First-principles data

r2SCAN+rVV10, from the optical spectrum predicts that intermetallic Ni₂RhIr₂ in Cmcm has a Drude plasma frequency of 5.60 eV. a model fitted to full electron-phonon transport (PBEsol, on bands fitted to HSE06's) predicts that TmOsH₅ (thulium osmium hydride) in Cmcm has a peak directionally averaged thermoelectric power factor for electrons, predicted by a model fit to full matrix elements of 10 μW/(cm K²). DFT-PBEsol predicts that Pd₅Au₂O₈ (palladium gold oxide) in P2₁/c has a mass per unit volume of 8.96 g cm⁻³, an energy relative to competing phases of 57 meV/atom and a DOS at EF of 0.08 per eV per atom. RPBE against the same mixture relaxed again predicts that Ba₈Fe₇GaSi₄O₂₈ in P2 (compare: mixture) has an E_RPBE(compound) − E_RPBE(competing-phase mixture) of -11 meV/atom. Boltzmann equation in PET-MAD, on a structure that the potential relaxed and DFT didn't gives LuVIr₂Sb₂ (lutetium vanadium iridium antimonide) in P-4m2 (temperature: 300) an isotropic average of the lattice thermal conductivity κl at room temperature from MLP-based BTE calculations of 3.43 W/m-K, a phonon thermal conductivity in the direction of highest conductivity at room temperature from Boltzmann transport calculations with an ML potential of 3.88 W/m-K, a lowest directional lattice thermal conductivity at room temperature from the Boltzmann transport equation with a machine-learning interatomic potential of 2.52 W/m-K, a highest-to-lowest directional ratio of lattice thermal conductivity κl at room temperature obtained by solving the BTE with a machine learning potential (MLP) of 1.54, a direction-averaged LTC in the isotopically pure limit at room temperature (MLP-based phonon BTE) of 3.44 W/m-K and an average fractional linewidth Γ/ω at room temperature from the phonon BTE with an ML potential of 1.42 %. DFT-PBEsol predicts that intermetallic Sc₃Ta₃Au₄ in P4/mmm has a mean atomic volume of 18.3 Å^3/atom. DFT-r2SCAN gives KTaSi₂O₇ in P4bm a G-modulus of 65 GPa and a modulus of elasticity of 166 GPa. DFT-HSE06 gives ZrSn2O6 in P42/mnm (temperature: 300) a HSE06 lattice thermal conductivity κ_lat in the c direction at room temperature from the phonon Boltzmann equation of 30.91 W/m-K. DFT-r2SCAN predicts that MgBeSi₂As₄ in I-4 (temperature: 300) has a lattice thermal conductivity along the most conductive direction at room temperature (BTE, r2SCAN) of 31.18 W/m-K, a mean κ_lat at room temperature with no phonon–isotope scattering (r2SCAN phonon BTE) of 30.91 W/m-K, a four-phonon scattering fraction for heat-carrying modes at room temperature from the Boltzmann transport equation with r2SCAN of 9.6 %, a thermal-conductivity-weighted median phonon mean free path at room temperature from r2SCAN BTE calculations of 195.1 nm, an a-axis lattice thermal conductivity at room temperature (r2SCAN, phonon BTE) of 31.18 W/m-K and a lattice contribution to the thermal conductivity along b at room temperature (Boltzmann transport, r2SCAN meta-GGA) of 31.18 W/m-K. DFT-r2SCAN gives Sr₂Bi₂O₇ (strontium bismuth oxide) in Imma a G-modulus of 65 GPa and a modulus of elasticity of 165 GPa. DFT-r2SCAN predicts that CaHf2N3 in C2/m has a polarization contrast in reflectance at 555 nm of 2 points. Boltzmann equation in PET-MAD, on a structure that the potential relaxed and DFT didn't predicts that MgHf₃Pt₃CuSn₃Sb in R3m (temperature: 300) has an isotropic average of the lattice thermal conductivity κl at room temperature from MLP-based BTE calculations of 6.07 W/m-K, a phonon thermal conductivity in the direction of highest conductivity at room temperature from Boltzmann transport calculations with an ML potential of 7.09 W/m-K, a lowest directional lattice thermal conductivity at room temperature from the Boltzmann transport equation with a machine-learning interatomic potential of 4.03 W/m-K, a highest-to-lowest directional ratio of lattice thermal conductivity κl at room temperature obtained by solving the BTE with a machine learning potential (MLP) of 1.76, a direction-averaged LTC in the isotopically pure limit at room temperature (MLP-based phonon BTE) of 6.12 W/m-K and an average fractional linewidth Γ/ω at room temperature from the phonon BTE with an ML potential of 0.75 %. DFT-r2SCAN predicts that AgCrP₂S₆ in R3 has a G-modulus of 11 GPa and a modulus of elasticity of 31 GPa. r2SCAN+rVV10 gives HgBeTe2 in I-42d a mass per unit volume of 6.94 g cm⁻³, an energy relative to competing phases of 13 meV/atom and a cohesion energy of 2.69 eV atom⁻¹. DFT-r2SCAN predicts that Li2Si in Pnma has an intermediate principal plasma energy normalized to the largest of 0.58, a solar-weighted absorptance of a planar surface of 49 %, a daylight transmittance at a film thickness of 10 nm of 44 %, a negative of the ratio of the real to the imaginary part of the permittivity at 532 nm of 0.00, a R(532 nm) of 44 % and a polarization contrast in reflectance at 532 nm of 48 points. DFT-r2SCAN gives LiBa₂GaP₂Se (107) in I-4m2 (remark: may be polar) an E_surf of 0.60 J/m^2.